DFT results

formula & symmetry & system & functional & isomer shift at Ir nuclei with respect to a metallic Ir absorber [mm/s] \\
\hline
IrZnSr₂O₆ & No. 2 & Mössbauer signal from 193Ir nuclei & r²SCAN & 0.85 \\
Ni12IrCu3 & P4/mmm & 193Ir Mössbauer spectrum & r²SCAN & 0.86 \\